Q: What does r²SCAN with spin–orbit coupling give for BaLaAgSeS2 in Cmcm?
A: The SO split-off energy is 0.13 eV, the spin splitting of the valence band is 0.00 meV, the coefficient α of the SOC-induced valence-band spin splitting is 0.00 eV Å, the conduction-band spin splitting Δ_c is 0.00 meV and the spin-splitting parameter α of the conduction band is 0.00 eV Å.

Task: estimate the r²SCAN+U result for Mg2NiTa2O8 in C2/c, monoclinic.
Answer: Mg-site V_zz 1.60 ×10²¹ V/m², asymmetry parameter of the electric field gradient at Mg 0.66, magnitude of C_Q(Mg) 7.70 MHz, highest Mg NQR frequency 2.15 MHz, Ni-site V_zz -2.24 ×10²¹ V/m² and asymmetry parameter of the electric field gradient at Ni 0.04

Q: What does DFT-r2SCAN give for Ca3La2Sn4 in P21/c?
A: The n(La 5d) per atom summed over filled states is 2.0, the DOS-weighted average of E − E_VBM over occupied La 5d states is -1.82 eV, the n(La 4f) per atom summed over filled states is 0.1, the DOS-weighted average of E − E_VBM over occupied La 4f states is -1.08 eV, the n(Sn 5s) per atom summed over filled states is 1.5 and the DOS-weighted average of E − E_VBM over occupied Sn 5s states is -7.06 eV.

Q: What does DFT-HSE06 give for RaMoO3 in P4/mmm, tetragonal?
A: The theoretical energy gap is 0.00 eV.

Q: What does DFT-r2SCAN give for Ca2RhO3 in Immm, orthorhombic?
A: The n(Rh 4d) per atom summed over filled states is 7.6, the rhodium 4d band centre (filled states only, Fermi level at zero) is -2.64 eV, the n(O 2p) per atom summed over filled states is 5.2 and the oxygen 2p band centre (filled states only, Fermi level at zero) is -3.99 eV.

Task: estimate the DFT-r2SCAN result for PbHfGe2O7 in C2, monoclinic.
Answer: conduction-band density-of-states effective mass 1.9 m_0, N_C (300 K) 6.6e+19 per cm³, splitting between the lowest and second-lowest conduction bands 0.96 eV, effective mass of holes 2.5 m_0, hole DOS effective mass 4.6 m_0 and effective density of states in the valence band at 300 K 2.4e+20 per cm³

Task: estimate the DFT-r2SCAN result for CeCuSe2 in P21/c, monoclinic.
Answer: average Ce Bader charge 1.79 e, average Cu Bader charge 0.34 e and average Se Bader charge -1.07 e

Q: What does r²SCAN+rVV10 give for CsCuSbSe3 in P21/m, monoclinic?
A: The Cu-3d N(E_F) per eV per Cu atom is 0.48, the Sb-5s N(E_F) per eV per Sb atom is 0.47, the Sb-5p N(E_F) per eV per Sb atom is 0.036 and the Se-4p N(E_F) per eV per Se atom is 0.76.